DFT results

Crystal  Space group  Case  Functional  Remark  Calculated minimum direct band gap [eV]
ordered In<sub>0.5</sub>Al<sub>0.5</sub>GaO<sub>3</sub>  Cm  +3.6% uniaxial strain along [100]  r²SCAN  -  2.786
ordered LiTa<sub>0.5</sub>Nb<sub>0.5</sub>O<sub>3</sub>  R-3  -  HSE06@PBE  -  4.845
CSiO<sub>4</sub>  Cmmm  -  GGA-PBEsol  -  2.259
ordered Hf<sub>0.5</sub>Ti<sub>0.5</sub>O<sub>2</sub>  Pnc2  -2.4% biaxial strain in the (001) plane  GGA-PBE  -  3.212
CdZn2S3  Imm2  +1% biaxial strain in the (100) plane, other dimensions held  GGA-PBE  -  1.444
ordered Ge<sub>0.375</sub>Si<sub>0.625</sub>  P3m1  -0.5% biaxial strain in the (0001) plane  HSE  -  1.357
H<sub>2</sub>CdO<sub>2</sub>  P-3m1  -  HSE06@PBE  -  3.733
VCoSi  F-43m  +2% biaxial strain in the (001) plane  GW (G₀W₀@PBE)  -  1.561
Ba<sub>2</sub>HfO<sub>4</sub>  I4/mmm  -  HSE06@PBE  -  5.187
ordered Ge<sub>0.625</sub>Si<sub>0.375</sub>  P3m1  at 2 GPa  HSE  -  1.005
Cs2Ba2Cl3Br3  P-4m2  -  PBE+D3  -  4.150
MoSeTe  -  atomically thin sheet, -0.75% biaxial strain in its plane  GGA-PBE  doubtful: the gap is so narrow that the bands may be crossed or inverted  0.328
Tl4Ga4SSe7  Pm  +1% biaxial strain in the (001) plane  HSE03  -  0.209
BaLaBiCl<sub>8</sub>  C2  +2% uniaxial strain along [010]  HSE06@PBE  -  4.429
BiSbS<sub>3</sub>  -  atomically thin sheet  PBE+D3  -  1.255
ordered W<sub>0.5</sub>Mo<sub>0.5</sub>S<sub>0.25</sub>Te<sub>1.75</sub>  Pm  +1% uniaxial strain along [100]  rev-vdW-DF2  -  0.756